Calculated properties

We ran r²SCAN on HSE06 geometries on a Hg-on-Al substitution in α-Al₂O₃ (charge 0, spin 1/2, about C1 symmetry, nucleus: O with 3 Al at 1.82 to 1.94 Å and 1 Hg at 2.08 Å, 3.0 Å from the atom with the most spin) (remark: in a test radical the isotropic part was over 25% off the all-electron value) and found that its ¹⁷O isotropic hyperfine coupling constant is -13.7 MHz and its anisotropic part b of the ¹⁷O hyperfine interaction (A∥ = a_iso + 2b) is -14.7 MHz. We ran HSE on a Rh-on-Hf substitution in baddeleyite-type HfO₂ (charge +2, spin 3/2, about C1 symmetry, nucleus: O with 3 Hf at 2.16 to 2.21 Å, 2.85 Å from the atom with the most spin) (remark: a lower, rearranged state exists) and found that its ¹⁷O isotropic hyperfine coupling constant is -16.4 MHz, its anisotropic part b of the ¹⁷O hyperfine interaction (A∥ = a_iso + 2b) is -40.0 MHz, its ¹⁷O NQCC is -12.8 MHz, its asymmetry parameter η is 0.04, its Voronoi spin population of the atom is 0.776 electrons and its s-orbital spin population in the atom's PAW sphere is 0.012 electrons.